Calculated properties

With transition-state theory on ωB97M-V//r²SCAN+rVV10, we obtain for the reaction [C6H5N]H* + Hf(NMe2)4 → [C6H5N]Hf(NMe2)3* + HNMe2 (Hf(NMe2)4 = tetrakis(dimethylamido)hafnium) at a full inhibitor layer of aniline (bound by aniline + OH* → C6H6N* + H2O; 4.2 per nm²), less one molecule per cell, on a-HfO2 (6.7 OH/nm²) (supercell area 1.19 nm², p_gas = 10 Pa) (remark: not checked against measurements; one patch of a glass that a learned potential made; with estimated vibrations) a base-10 logarithm of the per-site net rate in s⁻¹ at 150 °C, assuming no competing reactions of -10.7, a base-10 logarithm of the per-site net rate in s⁻¹ at 250 °C, assuming no competing reactions of -9.8 and a base-10 logarithm of the per-site net rate in s⁻¹ at 350 °C, assuming no competing reactions of -9.2.
Calculations on the reaction O-[C4H12NSi]* + Ru(EtCp)2 → O-Ru(EtCp)* + [C4H12NSi]EtCp (Ru(EtCp)2 = bis(ethylcyclopentadienyl)ruthenium) at a full inhibitor layer of bis(dimethylamino)dimethylsilane (bound by SiMe2(NMe2)2 + H* → SiC4H12N* + C2H7N; 2.1 per nm²), less one molecule per cell, on a-SiO2 (4.1 OH/nm²) (supercell area 1.45 nm², p_gas = 10 Pa) with transition-state theory on optB88-vdW//r²SCAN+rVV10 (remark: not checked against measurements; a higher saddle may lie on the way; an unconfirmed saddle; one patch of a glass that a learned potential made; the reference layer relaxed to a lower form; the slab has a lower form; with estimated vibrations) yield a base-10 logarithm of the per-site net rate in s⁻¹ at 150 °C, assuming no competing reactions of -36.2, a base-10 logarithm of the per-site net rate in s⁻¹ at 250 °C, assuming no competing reactions of -29.4 and a base-10 logarithm of the per-site net rate in s⁻¹ at 350 °C, assuming no competing reactions of -25.2.
Calculations on the reaction O-H* + Hf(NMe2)4 → O-Hf(NMe2)3* + HNMe2 (Hf(NMe2)4 = tetrakis(dimethylamido)hafnium) at a full inhibitor layer of trimethoxy(propyl)silane (bound by Si(nPr)(OMe)3 + H* → SiC5H13O2* + CH4O; 2.3 per nm²), less one molecule per cell, on monoclinic ZrO2(-111), hydroxylated (4.5 bridging OH per nm²) (supercell area 1.33 nm², p_gas = 10 Pa) with transition-state theory on ωB97M-V//r²SCAN+rVV10 (remark: not checked against measurements; with estimated vibrations) yield a base-10 logarithm of the per-site net rate in s⁻¹ at 150 °C, assuming no competing reactions of 4.1, a base-10 logarithm of the per-site net rate in s⁻¹ at 250 °C, assuming no competing reactions of 4.1 and a base-10 logarithm of the per-site net rate in s⁻¹ at 350 °C, assuming no competing reactions of 4.0.
Calculations on the reaction Hf(NMe2)4 → C8H23HfN4* + H* (by C-H scission; Hf(NMe2)4 = tetrakis(dimethylamido)hafnium) at a full inhibitor layer of acetylacetone (enol) (bound by Hacac → C5H7O2* + ½ H2; 2.7 per nm²), less one molecule per cell, on bare Cu(111) slab (supercell area 1.48 nm², p_gas = 10 Pa) with transition-state theory on optB88-vdW//r²SCAN+rVV10 (remark: not checked against measurements; assumes that the H is carried off; no path to this product was searched; the inhibitors move aside, over an unknown barrier; with estimated vibrations) yield a base-10 logarithm of the per-site net rate in s⁻¹ at 150 °C, assuming no competing reactions of -3.8, a base-10 logarithm of the per-site net rate in s⁻¹ at 250 °C, assuming no competing reactions of -4.1 and a base-10 logarithm of the per-site net rate in s⁻¹ at 350 °C, assuming no competing reactions of -4.3.
Calculations on the reaction AsH3 → AsH2* + H* on 2×1 reconstruction of the Si0.5Ge0.5 (100) surface terminated with one chlorine per dimerized atom (supercell area 1.22 nm², p_gas = 10 Pa) with transition-state theory on rev-vdW-DF2//r²SCAN+rVV10 (remark: this method missed its lab check on sticking probabilities; one random arrangement of the alloy; the product can fall back, so it assumes a further step that takes 1 s; with estimated vibrations) yield a base-10 logarithm of the per-site net rate in s⁻¹ at 150 °C, assuming no competing reactions of -16.5, a base-10 logarithm of the per-site net rate in s⁻¹ at 250 °C, assuming no competing reactions of -15.7, a base-10 logarithm of the per-site net rate in s⁻¹ at 350 °C, assuming no competing reactions of -15.2 and a base-10 logarithm of the per-site net rate in s⁻¹ at 450 °C, assuming no competing reactions of -14.9.
Calculations on the reaction Mo(NtBu)2(NMe2)2 → Mo(NtBu)2(NMe2)* + NMe2* (Mo(NtBu)2(NMe2)2 = bis(tert-butylimido)bis(dimethylamido)molybdenum) at a full inhibitor layer of 3-hexyne (bound by hexyne → C6H9* + ½ H2; 3.3 per nm²), less one molecule per cell, on bare Mo(110) slab (supercell area 1.54 nm², p_gas = 10 Pa) with transition-state theory on r²SCAN+rVV10 (remark: not checked against measurements; a product has no bond to the surface, and might desorb; from a constrained structure, not a true saddle; with estimated vibrations) yield a base-10 logarithm of the per-site net rate in s⁻¹ at 150 °C, assuming no competing reactions of -27.4, a base-10 logarithm of the per-site net rate in s⁻¹ at 250 °C, assuming no competing reactions of -23.6 and a base-10 logarithm of the per-site net rate in s⁻¹ at 350 °C, assuming no competing reactions of -20.9.
Calculations on the reaction Cl* + MoO2Cl2 → MoO2Cl3* (bound by one of its O in the place of that Cl) on Si(100)-(2×1) with Cl-Si-Si-Cl surface dimers (one Cl per dimer atom) (supercell area 1.18 nm², p_gas = 10 Pa) with transition-state theory on optB88-vdW//r²SCAN+rVV10 (remark: r2SCAN+rVV10 missed its lab check on sticking probabilities; the product can fall back, so it assumes a further step that takes 1 s; with estimated vibrations) yield a base-10 logarithm of the per-site net rate in s⁻¹ at 150 °C, assuming no competing reactions of -9.7, a base-10 logarithm of the per-site net rate in s⁻¹ at 250 °C, assuming no competing reactions of -10.6, a base-10 logarithm of the per-site net rate in s⁻¹ at 350 °C, assuming no competing reactions of -11.1 and a base-10 logarithm of the per-site net rate in s⁻¹ at 450 °C, assuming no competing reactions of -11.5.
With transition-state theory on ωB97M-V//r²SCAN+rVV10, we obtain for the reaction [C4H10N]H* + Ru(EtCp)2 → [C4H10N]Ru(EtCp)* + EtCpH (Ru(EtCp)2 = bis(ethylcyclopentadienyl)ruthenium) at a full inhibitor layer of butylamine (bound by BuNH2 → C4H11N*; 1.7 per nm²), less one molecule per cell, on amorphous Si3N4 with 4.3 NH2 and 4.3 NH per 100 Å² of surface (supercell area 1.16 nm², p_gas = 10 Pa) (remark: not checked against measurements; from a constrained structure, not a true saddle; its edge-sharing tetrahedra may be unusually reactive; one patch of a glass that a learned potential made; the final products' energy is unknown; the slab has a lower form; with estimated vibrations) a base-10 logarithm of the per-site net rate in s⁻¹ at 150 °C, assuming no competing reactions of -48.7, a base-10 logarithm of the per-site net rate in s⁻¹ at 250 °C, assuming no competing reactions of -39.7 and a base-10 logarithm of the per-site net rate in s⁻¹ at 350 °C, assuming no competing reactions of -33.5.
With transition-state theory on optB88-vdW//r²SCAN+rVV10, we obtain for the reaction O-H* + PH2(tBu) → O-PH(tBu)* + H2 (PH2(tBu) = (tert-butyl)phosphine) on a-Al2O3 (7.2 OH/nm²) (supercell area 1.11 nm², p_gas = 10 Pa) (remark: r2SCAN+rVV10 missed its lab check on sticking probabilities; a lower path may exist; one patch of a glass that a learned potential made; the slab has a lower form; with estimated vibrations) a base-10 logarithm of the per-site net rate in s⁻¹ at 150 °C, assuming no competing reactions of -18.6, a base-10 logarithm of the per-site net rate in s⁻¹ at 250 °C, assuming no competing reactions of -15.3, a base-10 logarithm of the per-site net rate in s⁻¹ at 350 °C, assuming no competing reactions of -13.0 and a base-10 logarithm of the per-site net rate in s⁻¹ at 450 °C, assuming no competing reactions of -11.4.
Calculations on the reaction O-H* + Mo(C6H6)2 → O-Mo(C6H6)(C6H6·H)* on amorphous WO3 surface bearing 4.1 OH groups per square nanometer, a model of the native oxide on W metal (supercell area 1.46 nm², p_gas = 10 Pa) with transition-state theory on optB88-vdW//r²SCAN+rVV10 (remark: r2SCAN+rVV10 missed its lab check on sticking probabilities; a lower path may exist; a spin crossing wasn't calculated; a structure isn't fully relaxed; an electron probably moves on adsorption; may be too low, as electrons probably enter the slab's coarsely sampled conduction band; one patch of a glass that a learned potential made; the adsorbed molecule is an ion; the path was followed in a higher electronic state; the product can fall back, so it assumes a further step that takes 1 s; with estimated vibrations) yield a base-10 logarithm of the per-site net rate in s⁻¹ at 150 °C, assuming no competing reactions of -3.6, a base-10 logarithm of the per-site net rate in s⁻¹ at 250 °C, assuming no competing reactions of -3.0, a base-10 logarithm of the per-site net rate in s⁻¹ at 350 °C, assuming no competing reactions of -3.6 and a base-10 logarithm of the per-site net rate in s⁻¹ at 450 °C, assuming no competing reactions of -4.9.
Calculations on the reaction HfCpCl3 → Hf(C5H5)Cl2* + Cl* (HfCpCl3 = trichloro(cyclopentadienyl)hafnium) at a full inhibitor layer of acetic acid (bound by AcOH → C2H3O2* + ½ H2; 7.4 per nm²) on bare W(110) slab (supercell area 1.48 nm², p_gas = 10 Pa) with transition-state theory on optB88-vdW//r²SCAN+rVV10 (remark: not checked against measurements; the inhibitors move aside, over an unknown barrier; the product can fall back, so it assumes a further step that takes 1 s; with estimated vibrations) yield a base-10 logarithm of the per-site net rate in s⁻¹ at 150 °C, assuming no competing reactions of -28.3, a base-10 logarithm of the per-site net rate in s⁻¹ at 250 °C, assuming no competing reactions of -25.7 and a base-10 logarithm of the per-site net rate in s⁻¹ at 350 °C, assuming no competing reactions of -24.0.
With transition-state theory on r²SCAN+rVV10, we obtain for the reaction [C4H9S]* + HfCl4 → Cl* + [C4H9S]HfCl3 at a full inhibitor layer of butanethiol (bound by BuSH → C4H9S* + ½ H2; 6.1 per nm²), less one molecule per cell, on bare Co(0001) (1.47 nm² cell, gas at 10 Pa) (remark: not checked against measurements; from a constrained structure, not a true saddle; the products lie above the transition state; the separated products may be too high; the top may be a constrained point on the way into the layer; with estimated vibrations) a base-10 logarithm of the per-site net rate in s⁻¹ at 150 °C, assuming no competing reactions of -7.6, a base-10 logarithm of the per-site net rate in s⁻¹ at 250 °C, assuming no competing reactions of -5.0 and a base-10 logarithm of the per-site net rate in s⁻¹ at 350 °C, assuming no competing reactions of -3.1.
With transition-state theory on optB88-vdW//r²SCAN+rVV10, we obtain for the reaction [C5H5N]H* + HfCl4 → [C5H5N]HfCl3* + HCl at a full inhibitor layer of pyridine (bound by pyridine + H* → C5H6N*; 1.4 per nm²), less one molecule per cell, on a-TiO2 (4.1 OH/nm²) (supercell area 1.46 nm², p_gas = 10 Pa) (remark: not checked against measurements; one patch of a glass that a learned potential made; with estimated vibrations) a base-10 logarithm of the per-site net rate in s⁻¹ at 150 °C, assuming no competing reactions of -19.3, a base-10 logarithm of the per-site net rate in s⁻¹ at 250 °C, assuming no competing reactions of -13.1 and a base-10 logarithm of the per-site net rate in s⁻¹ at 350 °C, assuming no competing reactions of -8.9.
With transition-state theory on optB88-vdW//r²SCAN+rVV10, we obtain for the reaction RuO4 → RuO4* (between the inhibitors) at a full inhibitor layer of butanal (bound by butanal → C4H7O* + ½ H2; 3.8 per nm²) on bare Ru(0001) (1.57 nm² cell, gas at 10 Pa) (remark: not checked against measurements; from a constrained structure, not a true saddle; the adsorbed precursor is ionized, so this holds only at about one per cell; the inhibitors move aside, over an unknown barrier; the top may be a constrained point on the way into the layer; with estimated vibrations) a base-10 logarithm of the per-site net rate in s⁻¹ at 150 °C, assuming no competing reactions of 3.9, a base-10 logarithm of the per-site net rate in s⁻¹ at 250 °C, assuming no competing reactions of 3.8 and a base-10 logarithm of the per-site net rate in s⁻¹ at 350 °C, assuming no competing reactions of 3.4.
With transition-state theory on rev-vdW-DF2//r²SCAN+rVV10, we obtain for the reaction [C2H6N]* + Ru(EtCp)(dmpd) → dmpd* + [C2H6N]Ru(EtCp)* (Ru(EtCp)(dmpd) = (2,4-dimethylpentadienyl)(ethylcyclopentadienyl)ruthenium) at a full inhibitor layer of bis(dimethylamino)dimethylsilane (bound by SiMe2(NMe2)2 → SiC4H12N* + C2H6N*; 1.1 per nm²), less one molecule per cell, on clean TiN(100) (supercell area 1.78 nm², p_gas = 10 Pa) (remark: not checked against measurements; a structure isn't fully relaxed; from a constrained structure, not a true saddle; its electronic state is in doubt; other bonds change too; with estimated vibrations) a base-10 logarithm of the per-site net rate in s⁻¹ at 150 °C, assuming no competing reactions of -37.2, a base-10 logarithm of the per-site net rate in s⁻¹ at 250 °C, assuming no competing reactions of -30.4 and a base-10 logarithm of the per-site net rate in s⁻¹ at 350 °C, assuming no competing reactions of -25.8.
With transition-state theory on optB88-vdW//r²SCAN+rVV10, we obtain for the reaction [C5H7O2]* + HfCl4 → Cl* + [C5H7O2]HfCl3* at a full inhibitor layer of acetylacetone (enol) (bound by Hacac + OH* → C5H7O2* + H2O; 2.8 per nm²) on Cu2O(100) with a bridging OH density of 5.6 nm⁻², as a model of the native oxide on Cu (supercell area 1.43 nm², p_gas = 10 Pa) (remark: not checked against measurements; a product has no bond to the surface, and might desorb; from a constrained structure, not a true saddle; other bonds change too; the product can fall back, so it assumes a further step that takes 1 s; with estimated vibrations) a base-10 logarithm of the per-site net rate in s⁻¹ at 150 °C, assuming no competing reactions of -0.5, a base-10 logarithm of the per-site net rate in s⁻¹ at 250 °C, assuming no competing reactions of -2.2 and a base-10 logarithm of the per-site net rate in s⁻¹ at 350 °C, assuming no competing reactions of -3.8.
With transition-state theory on ωB97M-V//r²SCAN+rVV10, we obtain for the reaction N-H* + SiHCl3 → N-SiHCl2* + HCl on amorphous Si2N2O with 1.7 NH2, 3.4 OH and 3.4 NH per nm² (1.18 nm² cell, gas at 10 Pa) (remark: r2SCAN+rVV10 missed its lab check on sticking probabilities; includes a surface proton's move; its edge-sharing tetrahedra may be unusually reactive; one patch of a glass that a learned potential made; the product isn't quite the equation's; the slab has a lower form; with estimated vibrations) a base-10 logarithm of the per-site net rate in s⁻¹ at 150 °C, assuming no competing reactions of -0.9, a base-10 logarithm of the per-site net rate in s⁻¹ at 250 °C, assuming no competing reactions of -0.8, a base-10 logarithm of the per-site net rate in s⁻¹ at 350 °C, assuming no competing reactions of -0.8 and a base-10 logarithm of the per-site net rate in s⁻¹ at 450 °C, assuming no competing reactions of -0.7.